First-principles data

[r2SCAN+D4] GeSiSe3 (space group P21/c), (101) surface: γ_surf = 0.2 J m⁻²
[r2SCAN+rVV10] chalcopyrite CuGaTe2, (102) surface: γ_surf = 0.5 J m⁻²